At the r2SCAN ΔSCF on r2SCAN+rVV10 geometries level, a surface Zn atom (bonded to 3 O, and to Cl of the adsorbate; 1.3 Å below the adsorbate-free surface's top heavy atom) beside intact adsorbed MoO2Cl2 on hydroxylated wurtzite ZnO(0001) surface with 5.6 OH per nm² in bridge sites (at a coverage of 0.92/nm²) (remark: its lab check passed, but had no case like this; the slab has an unscreened polarization field; partly dissociated, with a bond stretched by over 18%; a bond of the surface opens) shows a final-state contribution to the Zn 2p3/2 core-level shift relative to the substrate peak of 0.06 eV.